DFT results

GaN, Ga-site vacancy (VGa), charge -3, atom: N with 3 Ga at 1.84 to 1.85 Å, 2.1 Å from the defect; r2SCAN ΔSCF (remark: such values missed their lab check); core-level N 1s binding-energy shift (relative to the perfect crystal): -2.54 eV; initial-state part of the N 1s shift (relative to the perfect crystal): -2.60 eV; final-state (screening) part of the N 1s shift (relative to the perfect crystal): 0.06 eV